First-principles data

We ran r²SCAN on Li3PO4 (I-42m) and found that its shear modulus G is 48 GPa and its tensile modulus is 119 GPa. We ran r²SCAN on a (112)-oriented surface of Mn4Ge (C2/m) and found that its workfunction is 4.18 eV. When MnVTiZrGe2 (Pmc2_1) is calculated with r²SCAN, the enthalpy of formation is -0.63 eV/atom. We ran r²SCAN on Ti4FeC3 (Pmma) (remark: the magnetic order is undecided) and found that its net magnetic moment μ is 0.17 Bohr magnetons per atom. We ran r2SCAN+U on Tc2Ta2Cu3LaO12 (Pn-3) and found that its theoretical density is 7.94 g/cm³ and its formation energy with respect to competing phases is 91 meV atom⁻¹. When Ga7Al4As11 (R3m) is calculated with r²SCAN, the enthalpy of formation is -0.52 eV/atom. When Mn3BaS4 (I-42d) is calculated with r²SCAN, the cell volume per atom is 24.4 A^3/atom. We ran r²SCAN on GaMnB (Cmcm) (remark: the magnetic order is undecided) and found that its net magnetic moment μ is 0.70 Bohr magnetons per atom. When RuAu2O5 (Amm2) is calculated with r²SCAN, the net magnetic moment μ is 0.00 Bohr magnetons per atom. We ran r²SCAN on a (10-12)-oriented surface of Ti8CaNa7Te16 (P-3m1) and found that its E_surf is 0.34 J m⁻². When BeF2 (C2/c) is calculated with r2SCAN0, the computed bandgap energy is 12.22 eV. When AlGa2Fe (Pmn2_1) is calculated with r²SCAN, the enthalpy of formation is -0.15 eV/atom. When Mn3CuO4 (Cmmm) is calculated with r2SCAN+U (remark: the magnetic order is undecided), the net magnetic moment μ is 0.00 Bohr magnetons per atom. When 2H-WTe2 is calculated with r2SCAN+rVV10, the net magnetic moment μ is 0.00 Bohr magnetons per atom. We ran r²SCAN on a (010)-oriented surface of Pd2V (Immm) and found that its workfunction is 4.67 eV. When Mn8VTa3 (P3m1) is calculated with r²SCAN (remark: the magnetic order is undecided), the highest magnetic moment on any atom is 2.61 μ_B, the saturation magnetization is 0.00 T and the magnitude of the spin polarisation of the Fermi-level density of states is 0.00 %. We ran r²SCAN on a (10-1)-oriented surface of IrNiY2 (P2_1/m) (non-spin-polarized) and found that its workfunction is 3.43 eV. We ran r²SCAN on RuScAu2O6 (P2/m) and found that its highest magnetic moment on any atom is 1.34 μ_B, its saturation magnetization is 0.00 T, its magnitude of the spin polarisation of the Fermi-level density of states is 0.00 % and its energetic preference for ferromagnetism over the lowest-lying alternative ordering is -20 meV per magnetic atom. We ran r²SCAN on Ga2Sc3 (Immm) and found that its theoretical density is 4.40 g/cm³, its formation energy with respect to competing phases is 79 meV atom⁻¹, its cohesive energy of the solid is 4.12 eV/atom and its Fermi-level density of states is 0.48 per eV per atom. When YPt (Cmcm) is calculated with r²SCAN, the computed bandgap energy is 0.00 eV. We ran r²SCAN on GaPtSc (Pnma) and found that its enthalpy of formation is -1.15 eV/atom. When GaPtTi (P6_3/mmc) is calculated with r²SCAN, the theoretical density is 11.32 g/cm³, the formation energy with respect to competing phases is 17 meV atom⁻¹, the cohesive energy of the solid is 5.28 eV/atom and the Fermi-level density of states is 0.42 per eV per atom. When ZnCoTiSb2 (I4/mmm) is calculated with r2SCAN+rVV10, the cell volume per atom is 19.8 A^3/atom. We ran r²SCAN on Y2Ca3Sb4 (P4_12_12) and found that its enthalpy of formation is -1.28 eV/atom.